LaGa<sub>3</sub> (C2/m, No. 12) was studied in r²SCAN, where its lattice parameter along the a axis equals 11.52 angstrom, its b equals 4.275 angstrom and its c lattice constant equals 7.294 angstrom.
Within HSE06, V substituting for Ta in Ca2Ta2O7 (C2/m) (1 in 6) is found to have a lattice parameter along the a axis of 6.747 angstrom, a b of 9.684 angstrom, a c lattice constant of 5.447 angstrom, a mean distance between the dopant and its 4 nearest neighbours of 1.711 angstrom and a change in average atomic volume of -1.388 %.
LaBiRu<sub>2</sub>O<sub>6</sub> (R3, No. 146) was studied in r²SCAN, where its lattice parameter along the a axis equals 5.714 angstrom and its c lattice constant equals 13.09 angstrom.
CdZnS2 (Pmm2) was studied in r²SCAN, where its lattice parameter along the a axis equals 3.960 angstrom, its b equals 12.09 angstrom and its c lattice constant equals 5.590 angstrom.